Within DFT-r2SCAN, double perovskite Ca2MnReO6 (P21/c) is found to have a ΔH$_f$ of -2.51 eV/atom.

Co$_2$FeTiS$_4$ (cobalt iron titanium sulfide) (No. 8) was studied in DFT-r2SCAN, where its ΔH$_f$ equals -0.74 eV/atom.

PbSnSe2 (Pmn21) was studied in r2SCAN+rVV10, where its ΔH$_f$ equals -0.55 eV/atom.

Na$_2$Lu$_2$FeO$_5$ (sodium lutetium iron oxide) (No. 1) was studied in r2SCAN+U, where its ΔH$_f$ equals -2.78 eV/atom.

Within DFT-r2SCAN, Br$_5$CoCs$_6$Se$_2$ (No. 119) is found to have a ΔH$_f$ of -1.63 eV/atom.

CsTl$_4$Cl$_5$ (cesium thallium chloride) (No. 166) was studied in DFT-r2SCAN, where its ΔH$_f$ equals -1.36 eV/atom.

Within r2SCAN+rVV10, KVBr$_3$ (potassium vanadium bromide) (No. 62) is found to have a ΔH$_f$ of -1.57 eV/atom.

La$_2$VMoO$_6$ (lanthanum vanadium molybdenum oxide) (No. 14) was studied in r2SCAN+U+rVV10, where its ΔH$_f$ equals -3.12 eV/atom.

LaFeMoO6 (P3) was studied in r2SCAN+U, where its ΔH$_f$ equals -2.43 eV/atom.

K$_2$NaInP$_2$ (potassium sodium indium phosphide) (No. 72) was studied in HSEsol, where its ΔH$_f$ equals -0.50 eV/atom.

K2LiTlCl6 (Fm-3m) was studied in DFT-r2SCAN, where its ΔH$_f$ equals -1.67 eV/atom.

Within r2SCAN+rVV10, caesium chromium triiodide (CsCrI$_3$) (No. 60) is found to have a ΔH$_f$ of -1.09 eV/atom.

Within DFT-PBE, EuMgAg (Pnma) is found to have a ΔH$_f$ of -0.29 eV/atom.

Li$_2$Mn$_4$Au$_3$ intermetallic (No. 5) was studied in DFT-r2SCAN, where its ΔH$_f$ equals -0.35 eV/atom.

Within r2SCAN+U, BrCl$_3$VZn (No. 26) is found to have a ΔH$_f$ of -1.32 eV/atom.

Within r2SCAN+rVV10, Cu$_2$Mg$_2$O$_5$ (copper magnesium oxide) (No. 2) is found to have a ΔH$_f$ of -1.65 eV/atom.